Simulation summary

With hybrid DFT (HSE06), we obtain for an O vacancy carrying 2 added H near the interface of an Al2O3 layer on Ga-terminated GaAs(001) (0.1 Å into the amorphous Al2O3 from interface 1, the upper cation-terminated (001) face of GaAs against Al2O3) (remark: one site in one model; one charge is only metastable; this method missed its lab check) a (0/-1) charge transition level above the VBM of GaAs of 1.91 eV.